DFT results

With r2SCAN, we obtain for MgRb2H4 (space group Pnma) a net magnetic moment of 0.00 μB/atom.
Calculations on Ta2WO8 (space group Pma2) with r2SCAN yield a net magnetic moment of 0.00 μB/atom.
With r2SCAN, we obtain for Co10GaB3 (space group Fm-3m) a net magnetic moment of 0.91 μB/atom.
With r2SCAN+rVV10, we obtain for NaRbO (space group R-3m) a net magnetic moment of 0.00 μB/atom.
With r2SCAN, we obtain for AlHf2TaO8 (space group P2) a net magnetic moment of 0.00 μB/atom.
With r2SCAN+U, we obtain for TcNi4Mg14LiO20 (space group P2/m) a net magnetic moment of 0.03 μB/atom.
Calculations on chromium dinitride (space group P6_3/mmc) with r2SCAN yield a net magnetic moment of 0.00 μB/atom.
With r2SCAN+rVV10, we obtain for Rb2UO2Cl4·2H2O (space group P-1) a net magnetic moment of 0.00 μB/atom.
With r2SCAN+rVV10, we obtain for Cs3LaThSnS6 (space group P6322) a net magnetic moment of 0.00 μB/atom.
With r2SCAN, we obtain for Ni3Ge2Sb (space group Cmcm) a net magnetic moment of 0.00 μB/atom.
With r2SCAN+rVV10, we obtain for MgZn2BeTe4 (space group I-4) a net magnetic moment of 0.00 μB/atom.
With r2SCAN, we obtain for ZnSc5GaAl4O16 (space group P2/m) a net magnetic moment of 0.00 μB/atom.
Calculations on CaCuP (space group P63/mmc) with r2SCAN yield a net magnetic moment of 0.00 μB/atom.
Calculations on TlSe2 (space group I4/mcm) with r2SCAN yield a net magnetic moment of 0.00 μB/atom.
Calculations on NiMg7O8 (space group P4/mmm) with r2SCAN+U yield a net magnetic moment of 0.00 μB/atom.
Calculations on HfTiTe (space group P4/nmm) with r2SCAN+D4 (remark: the magnetic order is undecided) yield a net magnetic moment of 0.00 μB/atom.
With r2SCAN, we obtain for TcNa2O4F (space group I4_1/amd) a net magnetic moment of 0.00 μB/atom.
Calculations on Re3Nb2Ta (space group Cmmm) with r2SCAN yield a net magnetic moment of 0.00 μB/atom.
With r2SCAN+rVV10, we obtain for In4TiS4 (space group P21/c) a net magnetic moment of 0.00 μB/atom.
Calculations on Cs2PtCd (space group P-3m1) with PBEsol yield a net magnetic moment of 0.00 μB/atom.
Calculations on KLiBa2(O2)F4 (space group Cmc21) with r2SCAN+rVV10 yield a net magnetic moment of 0.00 μB/atom.
Calculations on CdCl2·H2O (space group P-1) with HSE06+D3 yield a net magnetic moment of 0.00 μB/atom.
Calculations on dysprosium orthogallate (space group Fddd) with r2SCAN (remark: 4f moments left out) yield a net magnetic moment of 0.00 μB/atom.
Calculations on Ba12MoSn2SbP12 (space group P1) with r2SCAN+rVV10 yield a net magnetic moment of 0.00 μB/atom.
Calculations on Zr12Ni13Si11 (space group Pm) with r2SCAN yield a net magnetic moment of 0.00 μB/atom.
With revTPSS, we obtain for PtTmAs (space group P-6m2) (remark: 4f moments left out) a net magnetic moment of 0.00 μB/atom.
With r2SCANh, we obtain for K8Ta7MoO23N (space group P4mm) a net magnetic moment of 0.00 μB/atom.
Calculations on MgLi2SiTe2Se2 (space group Pmn2_1) with r2SCAN+rVV10 yield a net magnetic moment of 0.00 μB/atom.
With HSE06+D3, we obtain for Bi2Se2S (space group Pnma) a net magnetic moment of 0.00 μB/atom.
With r2SCAN, we obtain for L21 AlCu2Sc a net magnetic moment of 0.00 μB/atom.
With r2SCAN+rVV10, we obtain for Sc3Ge10SbTe16 (space group P-1) a net magnetic moment of 0.00 μB/atom.
With r2SCAN, we obtain for Ag3Pd12CsS2 (space group P-3) a net magnetic moment of 0.00 μB/atom.